Calculated properties

Sc6Bi3SbTe2 (space group C2) | r²SCAN | average bond length from Sb to its 6 closest atoms: 2.924 angstrom | average bond length from Bi to its 6 closest atoms: 2.978 angstrom